Calculated properties

formula  symmetry  case  theory  result
copper germanium selenide (Cu₂GeSe₃)  Cc, #9  (001) surface  r2SCAN  surface energy 0.3 J m-2
Cu₂₈La₃GeO₄₈  Cm, #8  -  r2SCAN+U  magnetization M 0.0 μ_B/atom
Ru₂W  Cmcm, #63  no spin  r2SCAN  theoretical E_g 0.0 eV
Au₄Hf₃  I4/mmm, #139  -  r2SCAN  K_0 161 GPa
Ba5In2Bi6  Pbam  (100) surface  r2SCAN+rVV10  vacuum work function 3.5 eV
ZnCo2S4  Fd-3m  -  HSE06  theoretical smallest direct gap 2.49 eV
Au₃Sr₂Si  Cm, #8  -  r2SCAN  G 28 GPa; elastic modulus (E) 72 GPa
C6H4B2N2SeCl6  C2/c  B on C's site  the study of a defect (r2SCAN+rVV10, against HSE06's band edges)  defect formation energy E_f (E_F at midgap, most favorable chemical potentials) 2.71 eV
BiY₃S₆  P2₁, #4  -  r2SCAN  volume per atom 24 Å3/atom
Pd₆Fe  C2/m, #12  -  r2SCAN  maximum atomic magnetic moment μ_max 3.59 Bohr magnetons; saturation magnetization 0.62 T; modulus of the electron spin polarization P(E_F) 61 %
SnGaSrH  P3m1, #156  -  r2SCAN+rVV10  magnetization M 0.0 μ_B/atom
ZnCu₃La₃  Cmcm, #63  -  r2SCAN  G 12 GPa; elastic modulus (E) 33 GPa